Calculated properties

crystal & system & theory & remark & result \\
\hline
Pd(111) (clean surface) & surface Pd atom (bonded to H and 9 Pd, and to Si of the adsorbate; 0.1 Å above the adsorbate-free surface's top heavy atom) beside reacted SiH(NMe2)3 (split into C6H18N3Si (on Pd) and H (on Pd)), coverage = 0.95/nm2 & RPBE ΔSCF on r2SCAN+rVV10 geometries & its lab check passed, but had no case like this; other products may be lower & BE(Pd 3d5/2) relative to the Fermi edge with single-line experimental calibration 336.02 eV; Pd 3d5/2 binding energy shift relative to the substrate peak 0.94 eV \\
α-quartz SiO2(10-10) with 7.6 vicinal silanols per nm² & ordered monolayer of the aminosilane C22H49NSi (O-H* + R-SiMe2(NMe2) → O-SiMe2R* + HNMe2, R = octadecyl), grafting density 2.55 molecules/nm², 2 per simulation cell & BEEF-vdW on rev-vdW-DF2 geometries & this kind of calculation missed its lab check; such changes were mostly too negative & coating-induced vacuum level shift without band bending -1.18 eV \\
amorphous In-Ga-Zn-O (In:Ga:Zn = 3:1:2) & O atom (bonded to 3 Zn; to 1 Ga and 3 Zn without the defect; 3.31 Å from the defect) at interstitial H (charge -1; as a hydroxyl; nearest metals Ga at 2.3 Å, Zn at 2.6 Å, In at 2.7 Å, Ga at 2.8 Å and In at 2.8 Å) & HSE06 on r2SCAN geometries & such values missed their lab check; a learned potential made the glass; it may ionize in a larger cell; metals trap two of the electrons, and in HSE06 such forms are almost never as stable as charge +1 & ¹⁷O quadrupolar coupling constant C_Q -3.42 MHz \\
the reaction Mo(PF3)6* → Mo(PF3)5* + PF3* on Mo(110) & - & harmonic transition-state theory on r2SCAN+rVV10//rev-vdW-DF2 & the same calculation in rev-vdW-DF2 missed its lab check on barriers; only an estimate, as no saddle converged; a reactant or product has no intact minimum; further bonds break past the saddle & log10 of the reactive uptake coefficient per gas-surface collision at T = 300 °C -7.9 \\
BH2OC(CF3)(CHC(CF3)(O)) adsorbed on Ir(100) & - & r2SCAN+rVV10//rev-vdW-DF2 & the same calculation in rev-vdW-DF2 missed its lab check; a lower, chelated state may have been missed; some starts fell apart, so it may be short-lived & binding energy to the surface (negative if bound) -2.46 eV; E$_f$ vs. BH$_3$(g), H$_2$O(g), CH$_4$(g), HF(g) and H$_2$(g) 6.52 eV \\
Se-substituted SnO$_2$ (P42/mnm, O-site dopant fraction x = 3.12%, N_Se = 1.7×10²¹ cm⁻³) & neutral dopant superlattice, lattice fixed at the undoped r2SCAN value, C$_s$ site, without SOC & TASK on r2SCAN geometries & not checked against measurements; another form is close in energy, and other methods may prefer it & calculated band center of the lowest impurity band in the band gap, measured from the valence band maximum 0.40 eV; calculated lowest in-gap impurity band, lower edge relative to the valence band maximum 0.29 eV; calculated upper band edge of the lowest dopant band within the bandgap, referenced to the VBM 0.51 eV; occupancy of the lowest-energy impurity band lying in the gap 100 %; Se character of the lowest in-gap impurity band 25 %; weight on atoms neighboring Se of the lowest impurity band in the band gap 10 % \\
amorphous In-Ga-Zn-O (In:Ga:Zn = 1:3:6) & O atom (bonded to 1 Ga and 3 Zn at 1.86 to 2.09 Å), melt-quench model no. 8, without defects & r2SCAN with semicore states & such values missed their lab check; a learned potential made the glass & ¹⁷O quadrupolar coupling constant C_Q -3.05 MHz \\
gas-phase proton-transfer ligand exchange between MoOCl$_3$ and (CH$_3$)$_3$CNH$_2$ forming MoO((CH$_3$)$_3$CNH)Cl$_2$ + HCl & - & PBE0-D3(BJ)//ωB97X-D3(BJ) & the same calculation in ωB97M-V missed its lab check on transition metals' reaction enthalpies & enthalpy change from reactants to products at 298 K 1.6 kJ mol⁻¹ \\